Computed values

vdW-DF2 run on AuPS2 (Pm), (100)-plane biaxial strain: +2% finished: energy difference ΔE with respect to the unstrained lattice = 5.713 meV per atom, mean in-plane stress σ∥ (positive = tensile) = 1.815 GPa
r2SCAN+rVV10 run on NiCuAs (F-43m) finished: DOS within ~0.2 eV of EF = 0.532 states/eV per atom, mean Fermi speed = 7.016 10⁵ m/s, polarization-averaged intraband plasma energy = 7.124 eV, direction-averaged ρλ = 6.926 10⁻¹⁶ Ω m²
r2SCAN+rVV10 run on MoWO6 (P4/n) finished: ΔHf = -2.2 eV per atom
rVV10 run on LuScTe2BrCl (Pmm2), +1.5% biaxial strain in the (001) plane finished: cell volume per atom = 32 A^3/atom
HSE06 run on CaZnF5 (C2/c) finished: DOS within ~0.4 eV of EF = 0.357 states/eV per atom
HSE06 run on WRuCoIr (Pmmm) finished: DOS within ~0.2 eV of EF = 0.295 states/eV per atom, mean Fermi speed = 6.414 10⁵ m/s
MS0 run on LuSb2O4Cl (P4/mmm), (100)-plane biaxial strain: +0.8% finished: energy difference ΔE with respect to the unstrained lattice = 0.396 meV per atom, mean in-plane stress σ∥ (positive = tensile) = 0.845 GPa
PBEsol run on PtCdAg2 (P-6m2) (remark: doubtful) finished: phonon-limited basal-plane resistivity at 300 K = 4.724 uOhm cm, electron-phonon coupling parameter = 0.235
SevenNet-0 (machine-learned potential) run on SrPdPt2O6 (Cmmm) (remark: without LO-TO splitting) finished: highest optical phonon frequency at Γ = 634 cm-1
r2SCAN+D3(BJ) run on NaAlP2Se3S3 (P1) finished: electron effective mass m* = 0.45 m_e
HISS run on MgB2SiN4 (I-42m) finished: theoretical energy band gap = 5.1 eV
LDA run on ScRhPdCu (Pmmm) (remark: doubtful: it includes the strain energy of another functional's geometry) finished: ΔHf = -0.7 eV per atom
r2SCAN run on ZrGe (P21/m) finished: cell parameter a = 3.826 angstrom, b = 3.871 angstrom, unit-cell parameter c = 5.416 angstrom, ρ_calc = 7.249 g cm⁻³, mean nearest-neighbour (NN) spacing = 2.684 angstrom, mean interatomic distance between zirconium and its 7 nearest neighbouring atoms = 2.839 angstrom
HSEsol run on SnSi6C (P-42m), (001)-plane biaxial strain: +2.4% finished: cell volume per atom = 19 A^3/atom
HSE03 run on Ti4Mn (I4/m), on the lattice of Ti4Mo finished: theoretical energy band gap = 0.0 eV
r2SCAN run on BeCdGeS3O (P1), (010)-plane biaxial strain: -1% finished: cell parameter a = 5.197 angstrom, b = 5.573 angstrom, unit-cell parameter c = 5.724 angstrom, ρ_calc = 3.922 g cm⁻³, mean nearest-neighbour (NN) spacing = 1.943 angstrom, minimum first-shell distance around Be = 1.570 angstrom